Simulation summary

Rb2Na3ReO6 in C2/m, vacant Rb site (Va_Rb); r2SCAN with HSE06 band edges; N_unpaired (q = +3) 0.00; N_unpaired (q = +2) 1; N_unpaired (q = +1) 0.00; N_unpaired (q = 0) 1; N_unpaired (q = -1) 0.00
wurtzite AlAs in P63mc, As vacancy; r2SCAN with HSE06 band edges (remark: further charges may be stable); (+3/+1) charge transition level above the VBM 0.18 eV; (+3/+1) charge transition level below the CBM 2.21 eV; (+1/0) charge transition level above the VBM 1.25 eV; (+1/0) charge transition level below the CBM 1.14 eV; (0/-1) charge transition level above the VBM 1.32 eV; (0/-1) charge transition level below the CBM 1.07 eV
alpha-VO(TeO3), (001) face, outermost layer O, subsurface OTe, from the bulk band edges; r2SCAN+U; ionization energy 5.68 eV
sanbornite (barium disilicate), substitutional K on the Ba site (K_Ba); r2SCAN with HSE06 band edges (remark: further charges may be stable); (0/-1) charge transition level above the VBM 1.82 eV; (0/-1) charge transition level below the CBM 4.78 eV
(110)-oriented ZnBe3Te4 surface in P-43m, outermost layer Be2Te2, subsurface ZnBeTe2, from the bulk band edges; HSE06; electron affinity χ 2.99 eV
high-temperature barium metasilicate, substitutional Fe on the Si site (Fe_Si); r2SCAN with HSE06 band edges; no-phonon line energy for electron trapping by the defect in charge state 0 3.72 eV; Franck–Condon relaxation energy on electron trapping by the 0 charge state 1.38 eV; mean phonon energy of the q → q − 1 electron-capture transition with q = 0 77 meV; classical activation energy for non-radiative electron capture by a centre of charge 0 0.99 eV; peak emission energy E_em for electron capture at charge 0 (if radiative) 2.34 eV; FWHM at 300 K of the luminescence from electron capture by a centre of charge 0 0.81 eV
InSbO4 (indium antimonate) in P21/c, substitutional Si on the Sb site (Si_Sb), in the growth regime where the defect forms most readily; r2SCAN with HSE06 band edges (remark: further charges may be stable); formation energy for E_F in the middle of the band gap 3.11 eV
SrGaAlS4 in P4/nbm, antisite Al on the Ga sublattice (Al_Ga), in the growth regime where the defect forms most readily; r2SCAN with HSE06 band edges; defect formation energy ΔH_D,q (q = +1, E_F = E_V) -0.13 eV; defect formation energy ΔH_D,q (q = 0, E_F = E_V) -0.06 eV
(001)-oriented Sr5InGe2 surface in I4/mcm, outermost layer In, subsurface 2 Sr; r2SCAN; work function 3.92 eV
(101)-oriented Y6Co2Ga surface in Immm, outermost layer YCo, subsurface 2 Y; r2SCAN; work function 3.35 eV
C-type yttrium oxide, Hf–F complex (Hf_Y–F_O); PBE0; binding energy E_b for (F_O-Hf_Y)⁺² formed from F_O⁺¹ + Hf_Y⁺¹ (energy released on pairing) -0.42 eV; binding energy E_b for (F_O-Hf_Y)⁰ formed from F_O⁻¹ + Hf_Y⁺¹ (energy released on pairing) 0.44 eV; binding energy E_b for (F_O-Hf_Y)⁻¹ formed from F_O⁻¹ + Hf_Y⁰ (energy released on pairing) 0.22 eV; binding energy E_b for (F_O-Hf_Y)⁻² formed from F_O⁻¹ + Hf_Y⁻¹ (energy released on pairing) 0.15 eV
h-BN in P63/mmc, interstitial Si; r2SCAN+rVV10 with HSE06 band edges; (+2/+1) charge transition level above the VBM 1.88 eV; (+2/+1) charge transition level below the CBM 3.64 eV; (+1/0) charge transition level above the VBM 2.55 eV; (+1/0) charge transition level below the CBM 2.97 eV; (0/-1) charge transition level above the VBM 3.86 eV; (0/-1) charge transition level below the CBM 1.66 eV
Hf2TiS6 in C2/m, interstitial Hf (Hf_i), in the growth regime where the defect forms most readily; r2SCAN+rVV10 with HSE06 band edges (remark: further charges may be stable); formation energy for E_F in the middle of the band gap -2.36 eV
(10-17)-oriented InSb2Te4 surface in R-3m, outermost layer Te, subsurface SbTe; r2SCAN+rVV10; E_surf 0.35 J m-2
Sr2GeO4 (strontium orthogermanate) in Fddd, (111) face, outermost layer Sr, subsurface O; r2SCAN; isotropic part of the surface stress tensor (positive for tension) 0.6 N/m
ordered Mg0.25Hg0.75Te in P-43m, substitutional La on the Hg site (La_Hg); DD-RSH-CAM; (+1/0) charge transition level above the VBM 1.01 eV; (+1/0) charge transition level below the CBM 0.00 eV
Cu3In2GaSe6 in C2, substitutional N on the Se site (N_Se), Wyckoff position 4c at (0.23, 0.13, -0.0), growth conditions giving the defect its lowest formation energy; r2SCAN with HSE06 band edges; formation energy for E_F in the middle of the band gap 2.43 eV
(100)-oriented ordered MgTe0.25Se0.5S0.25 surface in P-4m2, outermost layer Mg2TeS, subsurface Mg2Se2 and, on the other side, outermost layer Mg2Se2, subsurface Mg2TeS; r2SCAN+rVV10; average surface energy of the two slab faces 0.58 J m-2; energy of occupied surface states above the valence band maximum 0.22 eV; mean direction-averaged surface stress (tensile positive) 0.1 N/m
SmYGeI2 in P3m1; HSE06 (remark: 4f levels left out); calculated E_g (1L) 0.56 eV
HP3-silicon disulfide, vacant S site (Va_S); r2SCAN with HSE06 band edges; (+2/0) charge transition level above the VBM 1.17 eV; (+2/0) charge transition level below the CBM 3.04 eV; (0/-1) charge transition level above the VBM 3.37 eV; (0/-1) charge transition level below the CBM 0.83 eV; (-1/-2) charge transition level above the VBM 3.75 eV; (-1/-2) charge transition level below the CBM 0.46 eV
MgZn2N2 in P-3m1, antisite Zn on the N sublattice (Zn_N), μ_i fixed by the host's decomposition phases; r2SCAN with HSE06 band edges (remark: further charges may be stable); defect formation energy ΔH_D,q (q = +3, E_F = E_V) 0.81 eV; defect formation energy ΔH_D,q (q = +2, E_F = E_V) 1.90 eV; defect formation energy ΔH_D,q (q = +1, E_F = E_V) 3.17 eV
CaSiN2 in Pbca, interstitial Si; r2SCAN with HSE06 band edges; ZPL energy for hole capture by the -1 charge state 2.62 eV; reorganisation energy λ for hole capture by a centre of charge -1 0.75 eV; average phonon energy ⟨ħω⟩ for hole trapping at a defect of charge -1 69 meV; lower limit on the Huang–Rhys factor for hole capture by a center of charge -1 10.8; classical barrier ΔE_b for non-radiative hole capture in the -1 charge state 1.18 eV; emission peak energy for radiative hole capture in charge state -1 1.88 eV
(10-12)-oriented CoSnTeO6 surface in P-31c, outermost layer 2 O, subsurface O; r2SCAN+U; outward relaxation of surface O atoms relative to the slab center -0.02 angstrom
Sr2InTaO6 in I4/m, substitutional La on the Sr site (La_Sr); r2SCAN with HSE06 band edges (remark: further charges may be stable; The perfect crystal gains by a distortion that a defect or a carrier set off in another calculation, so it is probably unstable at 0 K, and these numbers are for the undistorted form); (+1/-1) charge transition level above the VBM 4.90 eV; (+1/-1) charge transition level below the CBM 1.00 eV
thenardite (sodium sulfate), (111) face, outermost layer Na, subsurface O, from the bulk band edges; HSE06; electron affinity χ -0.77 eV
ordered Hf0.5Zr0.5O2 in Pc, La–Al complex (La_Hf–Al_Hf), atomically ordered alloy; HSE06; metastable (-1/-2) charge transition level above the VBM 1.31 eV; metastable (-1/-2) charge transition level below the CBM 4.27 eV
La2SnS5 in Pbam, antisite La on the Sn sublattice (La_Sn), in the growth regime where the defect forms most readily; r2SCAN with HSE06 band edges (remark: further charges may be stable); formation energy for E_F in the middle of the band gap 0.95 eV
(111)-oriented InCr2Se4 surface in Fd-3m, outermost layer half a plane of Cr, subsurface In; r2SCAN; outward relaxation of surface Cr atoms relative to the slab center -0.59 angstrom
Sb2S2.25Se0.75 in Pnma, statistically disordered mixed crystal; r2SCAN+rVV10; average nearest-neighbor distance d(Sb–S) 2.58 angstrom; average nearest-neighbor distance d(Sb–Se) 2.70 angstrom
Sc6SeS5 in C2/m, (10-1) surface, ending in Sc6SeS5 over Sc6SeS5; r2SCAN; E_surf 0.61 J m-2
A15 V3Au, Au/V site exchange, charge: 0; r2SCAN; defect formation energy E_form of a closely spaced antisite pair 0.50 eV
(0001)-oriented MgZn2-type ErOs2 surface, outermost layer half a plane of Os, subsurface Er; r2SCAN; outward relaxation of surface Os atoms relative to the slab center -0.38 angstrom